crystal	system	functional	remark	nuclear quadrupole coupling constant C_Q of ¹⁷O [MHz]	asymmetry η_Q of the quadrupole coupling tensor
amorphous InGaZnO4	O atom (bonded to 1 In and 3 Zn; 3.73 Å from the defect) at interstitial H (charge -1; as a hydroxyl; nearest metals Zn at 2.3 Å, In at 2.4 Å, Zn at 2.4 Å, Zn at 2.5 Å and Zn at 2.8 Å)	r2SCAN	such values missed their lab check; a learned potential made the glass; it may ionize in a larger cell; metals trap two of the electrons, and in HSE06 such forms are almost never as stable as charge +1; includes a lasting rearrangement of the glass	2.36	0.51